Computed values

Si(100) (2×1) surface with two H per dimer, one on each dimer atom, reaction Si-H* + MoOCl4 → Si-MoOCl3* + HCl (ligand exchange on a hydrogen-ended surface), 1.18 nm² cell; r2SCAN+rVV10; length of the new Mo-Si bond in the product: 2.54 Å